W(110) (clean surface), reaction Hf(NMe2)4 → C8H23HfN4* + H* (by C-H scission; Hf(NMe2)4 = tetrakis(dimethylamido)hafnium), 1.13 nm² supercell, gas pressure 10 Pa | transition-state theory on r2SCAN+rVV10 (remark: this method missed its lab check on sticking probabilities) | log10 of the net rate per site in s⁻¹, ignoring competing reactions (150 °C) 4.1 | log10 of the net rate per site in s⁻¹, ignoring competing reactions (250 °C) 4.1 | log10 of the net rate per site in s⁻¹, ignoring competing reactions (350 °C) 4.0 | log10 of the net rate per site in s⁻¹, ignoring competing reactions (450 °C) 4.0
second intermediate in the aqueous cleavage of the Si-O bond of Si(OSiH3)F2-OSiH3 (a cluster model of SiO2) by HO2⁻ (keeping its O-O bond), 3 further explicit waters, etchant at 1 mol/L, associative path; at this point: adduct | ωB97M-V/SMD//B3LYP-D4 | Si-O Wiberg bond order (bond to the leaving group) 0.56 | intrinsic atomic orbital charge on the central Si 1.88 e | intrinsic atomic orbital charge on the leaving O -1.01 e
amorphous HfO2 film surface with an areal OH density of 6.7/nm², reaction O-H* + Hf(NMe2)4 → O-Hf(NMe2)3* + HNMe2 (Hf(NMe2)4 = tetrakis(dimethylamido)hafnium) at a full inhibitor layer of hexafluoroacetylacetone (enol) (bound by Hhfac + OH* → C5HO2F6* + H2O; 2.5 per nm²), 1.19 nm² supercell, gas pressure 10 Pa | transition-state theory on rev-vdW-DF2//r2SCAN+rVV10 (remark: not checked against measurements; a surface atom is drawn up, over an unknown barrier; an unconfirmed saddle; one patch of a glass that a learned potential made; with estimated vibrations) | Arrhenius activation energy of the reaction from the adsorbed state (250 °C) 2.29 eV | log10 of the rate constant of the reaction from the adsorbed state in s⁻¹ (250 °C) -12.2 | log10 of the reverse rate constant in s⁻¹ (250 °C) 9.8 | log10 of the reaction probability per collision (250 °C) -27.1
a single Al adatom on Ru(0001) | r2SCAN+rVV10 (remark: this method missed its lab check on barriers; the program warned about an electronic state) | hopping diffusion barrier in the easiest direction 0.199 eV